Simulation summary

formula; space group; functional; remark; formation energy from the elements [eV per atom]
AlGaIn4NP5; Cm, No. 8; PET-MAD-S 1.6 (machine-learned potential); -; -0.30
AgCaTeI; R-3m, No. 166; LDA+SOC; doubtful: it includes the strain energy of another functional's geometry; -1.13
CoAlCu; I4mm; r2SCAN; -; -0.14
Al6ZrSn; Amm2; optB88-vdW; doubtful: it includes the strain energy of another functional's geometry; -0.09
Al2BN2P; Imm2; PET-OMat-S (machine-learned potential); -; -0.85
Mo2Nb2SSe7; P3m1, No. 156; r²SCAN+rVV10; -; -0.89
AgCo3NbTa; R3m, No. 160; HSE06; -; 0.62
W3Ta2Hf; Cmm2, No. 35; HSE06; -; 0.09
CaYAu2Ga4; Amm2; rMS-RPBEl; doubtful: it includes the strain energy of another functional's geometry; -0.69
RuIrW2; P4/mmm, No. 123; BEEF-vdW; -; -0.10
AlGaSe3; Cmc21, No. 36; r²SCAN+D3(BJ); -; -0.83
NaK2I2Br; Immm, No. 71; PBEsol; -; -1.62
lanthanum monoxide (LaO); I-43m, No. 217; PBEsol; -; -2.80
ScZrSi2As2; P4mm; LDA; -; -0.76
YLaRbKTe2S2; P2/m, No. 10; PBEsol; -; -1.62
TaCuSn; P63/mmc; MS2; doubtful: it includes the strain energy of another functional's geometry; 0.05
Cd3SSe2; Cc; r2SCAN; -; -0.78
Al3Ni2Rh; P-3m1, No. 164; LDA; -; -0.79
Al2Ga5P3Sb4; R3m, No. 160; PET-OMAD-S (machine-learned potential); -; -0.20
K3TeH; Pm-3m, No. 221; LDA; -; -0.87
CoHfGe2; P4/nmm, No. 129; mBEEF; doubtful: it includes the strain energy of another functional's geometry; -0.51
BiLi2NaCl6; R3, No. 146; WC; -; -1.58
WAs2; P6422; HSE06; -; 0.41
AuAgBaF6; C2, No. 5; PBEsol; -; -1.97
Ti2ZnAl3; P63/mmc; HSE06; -; -0.36
AuC4N3; Ima2, No. 46; mBEEF; doubtful: it includes the strain energy of another functional's geometry; 0.47
ordered Sn0.8Ge0.2Te; I4, No. 79; r2SCAN; -; -0.21
PbRbSbCl6; P312, No. 149; PET-MAD-S 1.6 (machine-learned potential); -; -1.42
RuTiK2O6; Amm2, No. 38; HSE06; doubtful: it includes the strain energy of another functional's geometry; -1.74
InCuAg4; P3m1, No. 156; MS1; doubtful: it includes the strain energy of another functional's geometry; 0.08
TiVGe; Pmm2; rSCAN; doubtful: it includes the strain energy of another functional's geometry; -0.50
SnMgPb3S5; R3m, No. 160; PET-OMat-S (machine-learned potential); -; -0.67